Computed values

At the DFT (LDA) level, a VMo₂C₂(11-20) slab (space group R-3m) (8.9 Å film) (remark: doubtful: it includes the strain energy of another functional's geometry) shows an E_surf of 3.50 J/m².
At the r2SCAN+D3(BJ) level, a Rb₂K₂CdP₂(11-20) slab (space group R-3m) (5.8 Å film) shows an E_surf of 0.30 J/m².
According to DFT-HSE06, a CsSnSb(1 1 0) slab (space group C2/m) (8.4 Å film) (remark: doubtful: it includes the strain energy of another functional's geometry) has an E_surf of 0.24 J/m².
According to HSE12, an In₃BiSe(1 0 0) slab (space group P2₁/m) (6.5 Å film) (remark: doubtful: it includes the strain energy of another functional's geometry) has an E_surf of 0.30 J/m².
According to DFT-PBEsol, a Ta₂AlO₆(1 0 0) slab (space group P4₂/mnm) (9.3 Å film) has an E_surf of 1.07 J/m².
At the MACE-MPA-0 (machine-learned potential) level, the (11-20) surface of InGaAsSb (space group P3m1) (4.3 Å film) shows an E_surf of 0.37 J/m².
According to MS-B86bl, the (11-20) surface of CdGaAsS (space group R3m) (16.2 Å film) (remark: doubtful: it includes the strain energy of another functional's geometry) has an E_surf of 0.38 J/m².
At the DFT-HSE06 level, a Sr₂CeO₄(0 1 0) slab (space group Pbam) (5.1 Å film) shows an E_surf of 0.90 J/m².
According to PET-OMat-S (machine-learned potential), the (110) surface of Hf2Ti3CN4 (space group I4mm) (8.7 Å film) has an E_surf of 1.13 J/m².
According to PBEsol+D3(BJ), a LaAuAgGe₂(1 0 0) slab (space group I-4m2) (8.7 Å film) (remark: doubtful: it includes the strain energy of another functional's geometry) has an E_surf of 1.72 J/m².
According to EAM (force field), a Pt₃Ag₂(10-11) slab (space group P-3m1) (9.4 Å film) has an E_surf of 1.83 J/m².
At the DFT-HSE06 level, a Pd₂Au₂Ag₃(1 0 0) slab (space group C2/m) (8.8 Å film) (remark: doubtful: it includes the strain energy of another functional's geometry) shows an E_surf of 1.23 J/m².
According to HSE12s, a Ti₃AgTe₆(10-10) slab (space group R-3) (7.6 Å film) (remark: doubtful: it includes the strain energy of another functional's geometry) has an E_surf of 0.41 J/m².
At the DFT-HSE06 level, a Cs₂CuAuCl₂Br₄(1 0 0) slab (space group I4/mmm) (3.7 Å film) shows an E_surf of 0.10 J/m².
According to HSEsol, an InAlS₂(1 0 0) slab (space group C2) (20.0 Å film) (remark: doubtful: it includes the strain energy of another functional's geometry) has an E_surf of 0.03 J/m².
At the HSEsol level, the (110) surface of Y3PdAg2 (space group P4/mmm) (10.0 Å film) (remark: doubtful: it includes the strain energy of another functional's geometry) shows an E_surf of 1.11 J/m².
At the DFT (LDA) level, a LaY₂In₆(10-10) slab (space group P6/mmm) (22.1 Å film) (remark: doubtful: it includes the strain energy of another functional's geometry) shows an E_surf of 0.90 J/m².
According to optB88-vdW, a SrRhBi(0 1 0) slab (space group P2₁/m) (9.0 Å film) (remark: doubtful: it includes the strain energy of another functional's geometry) has an E_surf of 0.95 J/m².
According to BLYP, a Ga₂BAs₂Sb(1 0 0) slab (space group Imm2) (9.7 Å film) (remark: doubtful: it includes the strain energy of another functional's geometry) has an E_surf of 0.39 J/m².
At the DFT-HSE06 level, a SrIrCoB₂(1 0 0) slab (space group I-4m2) (3.7 Å film) (remark: doubtful: it includes the strain energy of another functional's geometry) shows an E_surf of 1.92 J/m².
At the DFT-HSE06 level, an Ag₃ZnIn₃(0001) slab (space group P6₃/mmc) (6.7 Å film) (remark: doubtful: it includes the strain energy of another functional's geometry) shows an E_surf of 0.72 J/m².
According to DFT-PBEsol, the (10-10) surface of IrPt2 (space group P-3m1) (12.0 Å film) has an E_surf of 2.31 J/m².
According to rMS-RPBEl, a ZrTa₅Ru₆(0 0 1) slab (space group P2/m) (13.6 Å film) (remark: doubtful: it includes the strain energy of another functional's geometry) has an E_surf of 2.31 J/m².
According to vdW-DF2, the (10-10) surface of Mg2Au4CuSn (space group R-3m) (5.3 Å film) (remark: doubtful: it includes the strain energy of another functional's geometry) has an E_surf of 0.30 J/m².
At the vdW-DF2 level, the (100) surface of La2Rh2Pd (space group Immm) (9.1 Å film) (remark: doubtful: it includes the strain energy of another functional's geometry) shows an E_surf of 0.86 J/m².
At the WC level, a Mg₂Zn₃Se₄Te(11-20) slab (space group R3m) (8.2 Å film) (remark: doubtful: it includes the strain energy of another functional's geometry) shows an E_surf of 0.40 J/m².
At the DFT-r2SCAN level, a Ti₃VC₂Sb₂(11-20) slab (space group P3m1) (8.0 Å film) shows an E_surf of 1.72 J/m².
According to MACE-MPA-0+D3(BJ) (machine-learned potential), a Hf₂Pt₂AlSb(1 1 0) slab (space group I-42d) (8.8 Å film) has an E_surf of 2.02 J/m².
At the PET-OMat-S (machine-learned potential) level, the (110) surface of RhAu2Zn3 (space group P4/mmm) (4.3 Å film) shows an E_surf of 0.98 J/m².
At the PET-OMat-S (machine-learned potential) level, a Ca₄PdAu₂Ag(11-20) slab (space group R-3m) (5.0 Å film) shows an E_surf of 0.48 J/m².
At the r2SCAN+SOC level, a Sc₅RhAu₄(1 1 0) slab (space group P4/mmm) (4.7 Å film) (remark: doubtful: it includes the strain energy of another functional's geometry) shows an E_surf of 1.22 J/m².
At the DFT-r2SCAN level, a CaYAgAl(1 1 0) slab (space group F-43m) (7.7 Å film) shows an E_surf of 0.94 J/m².